* dissociation step *RhH(PF3)2 → *RhH(PF3) + *PF3 on the (111) facet of Rh: harmonic transition-state theory on r²SCAN+rVV10//rev-vdW-DF2 (remark: the same calculation in rev-vdW-DF2 missed its lab check on barriers; a bond is so stretched that an adsorbate may be little more than its pieces; a ligand is bound by another atom than usual; the slab's lower magnetic state isn't used) log10 of the forward rate constant in s⁻¹ (200 °C) 11.4, log10 of the forward rate constant in s⁻¹ (300 °C) 11.7, log10 of the forward rate constant in s⁻¹ (400 °C) 11.8
* the reaction SiClCH3* → SiCH3* + Cl* on Si-terminated NiSi2(111): harmonic transition-state theory on optB88-vdW//rev-vdW-DF2 (remark: the same calculation in rev-vdW-DF2 missed its lab check on barriers) log10 of the forward rate constant in s⁻¹ (200 °C) 10.3, log10 of the forward rate constant in s⁻¹ (300 °C) 10.7, log10 of the forward rate constant in s⁻¹ (400 °C) 11.0, log10 of the backward rate constant in s⁻¹ (300 °C, per site at unit coverages) 8.6
* dissociation step *Ru(PF2)2(PF3)2 → *Ru(PF2)2(PF3) + *PF3 on the (0001) facet of Ru: harmonic transition-state theory on r²SCAN+rVV10//rev-vdW-DF2 (remark: the same calculation in rev-vdW-DF2 missed its lab check on barriers) log10 of the forward rate constant in s⁻¹ (200 °C) 6.6, log10 of the forward rate constant in s⁻¹ (300 °C) 7.6, log10 of the forward rate constant in s⁻¹ (400 °C) 8.3
* reaction Co(EtCp)* + O* → Co(cyclo[C(CHCH3)CHCHCHCH])* + OH* on Co(0001): harmonic transition-state theory on optB88-vdW//rev-vdW-DF2 (remark: the same calculation in rev-vdW-DF2 missed its lab check on barriers) log10 of the forward rate constant in s⁻¹ (200 °C, per site at unit coverages) 2.7, log10 of the forward rate constant in s⁻¹ (300 °C, per site at unit coverages) 4.5, log10 of the forward rate constant in s⁻¹ (400 °C, per site at unit coverages) 5.8, log10 of the backward rate constant in s⁻¹ (300 °C, per site at unit coverages) 9.4
* Mo(acac)2 → Mo(acac) + acac (all species adsorbed on Mo(110)), acac: acetylacetonate: harmonic transition-state theory on optB88-vdW//rev-vdW-DF2 (remark: the same calculation in rev-vdW-DF2 missed its lab check on barriers; only an estimate, as no saddle converged) log10 of the forward rate constant in s⁻¹ (200 °C) -5.3, log10 of the forward rate constant in s⁻¹ (300 °C) -2.0, log10 of the forward rate constant in s⁻¹ (400 °C) 0.3, log10 of the backward rate constant in s⁻¹ (300 °C, per site at unit coverages) -0.8
* AlH(CH3)2F* + TiF3* ⟶ Al(CH3)2F* + TiHF3* step at the Al-terminated γ-TiAl (110) slab: harmonic transition-state theory on optB88-vdW//rev-vdW-DF2 (remark: the same calculation in rev-vdW-DF2 missed its lab check on barriers; a lower minimum lies just before the saddle) log10 of the forward rate constant in s⁻¹ (200 °C, per site at unit coverages) 13.0, log10 of the forward rate constant in s⁻¹ (300 °C, per site at unit coverages) 12.7, log10 of the forward rate constant in s⁻¹ (400 °C, per site at unit coverages) 12.5
* elementary step cyclo[CCCH2CH2CCCH2CH]* + O* -> cyclo[CCCH2CHCCCHCH2]* + OH* on the Ir(211) surface: harmonic transition-state theory on RPBE//rev-vdW-DF2 log10 of the forward rate constant in s⁻¹ (200 °C, per site at unit coverages) -4.6, log10 of the forward rate constant in s⁻¹ (300 °C, per site at unit coverages) -1.5, log10 of the forward rate constant in s⁻¹ (400 °C, per site at unit coverages) 0.6, log10 of the backward rate constant in s⁻¹ (300 °C, per site at unit coverages) -0.1
* reaction Ni(acac)* → Ni* + acac* on Ni(111), acac: acetylacetonate: harmonic transition-state theory on optB88-vdW//rev-vdW-DF2 (remark: the same calculation in rev-vdW-DF2 missed its lab check on barriers) log10 of the forward rate constant in s⁻¹ (200 °C) 3.3, log10 of the forward rate constant in s⁻¹ (300 °C) 4.7, log10 of the forward rate constant in s⁻¹ (400 °C) 5.7, log10 of the backward rate constant in s⁻¹ (300 °C, per site at unit coverages) 10.1
* the reaction CH2CH* → C2H2* + H* on Si-terminated Mo5Si3(110): harmonic transition-state theory on RPBE//rev-vdW-DF2 (remark: the barrier may be too low, as DFT didn't follow the whole path) log10 of the forward rate constant in s⁻¹ (200 °C) 5.2, log10 of the forward rate constant in s⁻¹ (300 °C) 6.5, log10 of the forward rate constant in s⁻¹ (400 °C) 7.5, log10 of the backward rate constant in s⁻¹ (300 °C, per site at unit coverages) 3.3
* loss of one F atom from adsorbed AlCl2F to the Al/Ir-terminated IrAl(110) surface, leaving AlCl2* and F*: harmonic transition-state theory on RPBE//rev-vdW-DF2 (remark: the saddle is mainly another motion than the bond's breaking) log10 of the forward rate constant in s⁻¹ (200 °C) 2.4, log10 of the forward rate constant in s⁻¹ (300 °C) 4.3, log10 of the forward rate constant in s⁻¹ (400 °C) 5.6, log10 of the backward rate constant in s⁻¹ (300 °C, per site at unit coverages) 8.4, log10 of the reaction probability per collision from the gas (300 °C) -2.1
* dissociation of adsorbed COH into adsorbed CO and H on W(110): harmonic transition-state theory on r²SCAN+rVV10//rev-vdW-DF2 (remark: the same calculation in rev-vdW-DF2 missed its lab check on barriers) log10 of the forward rate constant in s⁻¹ (200 °C) 3.8, log10 of the forward rate constant in s⁻¹ (300 °C) 5.4, log10 of the forward rate constant in s⁻¹ (400 °C) 6.6, log10 of the backward rate constant in s⁻¹ (300 °C, per site at unit coverages) -2.7
* reaction CoCp2* → Co(cyclo[CCHCHCHCH])(Cp)* + H* on Co/Si-terminated CoSi(100): harmonic transition-state theory on RPBE//rev-vdW-DF2 log10 of the forward rate constant in s⁻¹ (200 °C) 9.4, log10 of the forward rate constant in s⁻¹ (300 °C) 9.9, log10 of the forward rate constant in s⁻¹ (400 °C) 10.3, log10 of the backward rate constant in s⁻¹ (300 °C, per site at unit coverages) 10.2, log10 of the reaction probability per collision from the gas (300 °C) -6.4
* dissociation of adsorbed C2H6 into 2 adsorbed CH3 on the Si-terminated CoSi2(111) surface: harmonic transition-state theory on RPBE//rev-vdW-DF2 (remark: only an estimate, as no saddle converged; the reactant is unbound in this method, so this means little) log10 of the forward rate constant in s⁻¹ (200 °C) -11.9, log10 of the forward rate constant in s⁻¹ (300 °C) -7.6, log10 of the forward rate constant in s⁻¹ (400 °C) -4.6
* *SiFI → *SiF + *I on TaSi2(10-12) (Si-terminated): harmonic transition-state theory on RPBE//rev-vdW-DF2 log10 of the forward rate constant in s⁻¹ (200 °C) 11.1, log10 of the forward rate constant in s⁻¹ (300 °C) 11.4, log10 of the forward rate constant in s⁻¹ (400 °C) 11.6
* reaction Rh(acac)(CO)* → Rh(CO)* + acac* on Al/Rh-terminated RhAl(110), acac: acetylacetonate: harmonic transition-state theory on r²SCAN+rVV10//rev-vdW-DF2 (remark: the same calculation in rev-vdW-DF2 missed its lab check on barriers) log10 of the forward rate constant in s⁻¹ (200 °C) 4.4, log10 of the forward rate constant in s⁻¹ (300 °C) 6.1, log10 of the forward rate constant in s⁻¹ (400 °C) 7.2, log10 of the backward rate constant in s⁻¹ (300 °C, per site at unit coverages) 9.8
* splitting of adsorbed MoCl3 into adsorbed MoCl2 and one chlorine adatom on the silicon-terminated (10-11) plane of hexagonal MoSi2: harmonic transition-state theory on optB88-vdW//rev-vdW-DF2 (remark: the same calculation in rev-vdW-DF2 missed its lab check on barriers; the surface itself rearranges; no saddle, as the path falls straight to the products) log10 of the forward rate constant in s⁻¹ (200 °C) 9.9, log10 of the forward rate constant in s⁻¹ (300 °C) 10.5, log10 of the forward rate constant in s⁻¹ (400 °C) 10.9
* AlH(N(CH3)3)* → AlH* + N(CH3)3* on Al/Co-terminated CoAl(110): harmonic transition-state theory on RPBE//rev-vdW-DF2 (remark: further bonds break past the saddle) log10 of the forward rate constant in s⁻¹ (200 °C) 3.0, log10 of the forward rate constant in s⁻¹ (300 °C) 5.1, log10 of the forward rate constant in s⁻¹ (400 °C) 6.5, log10 of the backward rate constant in s⁻¹ (300 °C, per site at unit coverages) 10.5
* dissociation step *CH3C → *CH3 + *C on the Si-terminated (10-12) facet of NbSi2: harmonic transition-state theory on r²SCAN+rVV10//rev-vdW-DF2 (remark: the same calculation in rev-vdW-DF2 missed its lab check on barriers; the surface itself rearranges) log10 of the forward rate constant in s⁻¹ (200 °C) -10.3, log10 of the forward rate constant in s⁻¹ (300 °C) -6.2, log10 of the forward rate constant in s⁻¹ (400 °C) -3.2, log10 of the backward rate constant in s⁻¹ (300 °C, per site at unit coverages) -4.0
* surface reaction CH3NH_ads → CH2NH_ads + H_ads on NiAl(110), Al/Ni termination: harmonic transition-state theory on optB88-vdW//rev-vdW-DF2 (remark: the same calculation in rev-vdW-DF2 missed its lab check on barriers) log10 of the forward rate constant in s⁻¹ (200 °C) 2.1, log10 of the forward rate constant in s⁻¹ (300 °C) 3.9, log10 of the forward rate constant in s⁻¹ (400 °C) 5.2, log10 of the backward rate constant in s⁻¹ (300 °C, per site at unit coverages) 7.3
* chlorine transfer from adsorbed SiCl3I to the Si-terminated TiSi(210) surface (b < c < a setting) to form adsorbed SiCl2I: harmonic transition-state theory on r²SCAN+rVV10//rev-vdW-DF2 (remark: the same calculation in rev-vdW-DF2 missed its lab check on barriers; DFT didn't follow the whole path) log10 of the forward rate constant in s⁻¹ (200 °C) 9.0, log10 of the forward rate constant in s⁻¹ (300 °C) 9.6, log10 of the forward rate constant in s⁻¹ (400 °C) 10.0, log10 of the backward rate constant in s⁻¹ (300 °C, per site at unit coverages) -5.2, log10 of the reaction probability per collision from the gas (300 °C) -0.4
* surface reaction C2H2* → CHC* + H* on the Ni-terminated δ-Ni2Si(100) surface (axes b < a < c): harmonic transition-state theory on r²SCAN+rVV10//rev-vdW-DF2 (remark: the same calculation in rev-vdW-DF2 missed its lab check on barriers) log10 of the forward rate constant in s⁻¹ (200 °C) 3.2, log10 of the forward rate constant in s⁻¹ (300 °C) 5.1, log10 of the forward rate constant in s⁻¹ (400 °C) 6.4, log10 of the backward rate constant in s⁻¹ (300 °C, per site at unit coverages) 7.8, log10 of the reaction probability per collision from the gas (300 °C) 0.0
* surface reaction CHNH_ads → CNH_ads + H_ads on HfN(100), Hf/N termination: harmonic transition-state theory on optB88-vdW//rev-vdW-DF2 (remark: the same calculation in rev-vdW-DF2 missed its lab check on barriers; the program warned about an electronic state) log10 of the forward rate constant in s⁻¹ (200 °C) 2.0, log10 of the forward rate constant in s⁻¹ (300 °C) 3.9, log10 of the forward rate constant in s⁻¹ (400 °C) 5.3, log10 of the backward rate constant in s⁻¹ (300 °C, per site at unit coverages) 6.5
* reaction Ti(C6H6)* → Ti(cyclo[CCHCHCHCHCH])* + H* on Si-terminated C54-TiSi2(111): harmonic transition-state theory on optB88-vdW//rev-vdW-DF2 (remark: the same calculation in rev-vdW-DF2 missed its lab check on barriers; the barrier may be too low, as DFT didn't follow the whole path) log10 of the forward rate constant in s⁻¹ (200 °C) -6.6, log10 of the forward rate constant in s⁻¹ (300 °C) -3.3, log10 of the forward rate constant in s⁻¹ (400 °C) -1.0, log10 of the backward rate constant in s⁻¹ (300 °C, per site at unit coverages) 1.0
* surface reaction SiClF3* → SiF3* + Cl* on the Si-terminated MnP-type RhSi(011) surface (axes b < a < c): harmonic transition-state theory on rev-vdW-DF2 (remark: this method missed its lab check on barriers) log10 of the forward rate constant in s⁻¹ (200 °C) 5.0, log10 of the forward rate constant in s⁻¹ (300 °C) 6.3, log10 of the forward rate constant in s⁻¹ (400 °C) 7.1, log10 of the backward rate constant in s⁻¹ (300 °C, per site at unit coverages) -4.2, log10 of the reaction probability per collision from the gas (300 °C) -7.1